Formula; Space group; Theory; Remark; Formation energy [eV/atom]
Cd2CuInSe4; Cm; r2SCAN+rVV10; -; -0.6
KIBr2; P63/mmc; rSCAN; doubtful: it includes the strain energy of another functional's geometry; -1.2
In3Ga3Sb2P4; Cm; PET-OMat-S+D3(BJ) (machine-learned potential); -; -0.2
Nb4AsP3; Pmm2; HSE06; -; -1.1